Compound; Symmetry; Theory; Result
GaInBa2O5; Cmc21; r²SCAN; "elastic shear modulus 34.6 GPa; E 90.9 GPa; negative ratio of transverse to axial strain 0.31; density ρ 6.25 g/cc; modulus of hydrostatic compression 79.9 GPa; universal elastic anisotropy index 2.2"
Y5LaAs6; C2/m; r2SCAN+rVV10; "single-crystal elastic constant C11 150 GPa; single-crystal elastic constant C12 39.9 GPa; single-crystal elastic constant C13 52.9 GPa; single-crystal elastic constant C22 151 GPa; single-crystal elastic constant C23 53.2 GPa; single-crystal elastic constant C33 137 GPa"